At the PBEsol ΔSCF on r2SCAN+rVV10 geometries level, a surface Mg atom (bonded to 5 O, and to Cl of the adsorbate; 0.1 Å above the adsorbate-free surface's top heavy atom; one of 3 alike) beside intact adsorbed Si2Cl6 on MgO(100) (clean surface) (coverage 0.71 × 10¹⁴ cm⁻²) (remark: its lab check passed, but had no case like this; a bond of the surface opens) shows a core-level Mg 2p3/2 binding-energy shift (relative to the substrate's own line) of 0.73 eV.